DFT results

Within r2SCAN+rVV10, the reaction Si-N + H2 → Si-H + H-N of one molecule with one Si-N bond in amorphous SiBCN with 8 at.% H (Si₂₈B₂₄N₅₄C₈H₁₀ model) (attack at the Si of one SiN4 unit, on a typical 1.75 Å bond whose leaving N is linked to 1 B and 2 Si at 109° and 129° to it) (remark: the glass is a bond-switching model; this glass's gap and easiest reactions may be those of defects; the attacked bond doesn't fully break) is found to have a ZPE correction to the barrier measured from the separated reactants (free gas and empty glass) of 0.18 eV. Within r2SCAN+rVV10, the etch step (*O)SiF3 + HCl(g) + H2O(g) → *OH + H2O(g) + SiClF3(g) (HCl breaking the last Si-O back bond, with H2O as the proton's relay; once the site has reacted with 1 HF) on α-quartz SiO2(0001) with 9.7 geminal silanols per nm² (1.44 nm² cell) is found to have a vibrational zero-point correction to the saddle-point energy relative to the infinitely separated reactants of 0.25 eV and a ZPE contribution to the overall reaction energy (reactants and products both separated) of 0.10 eV.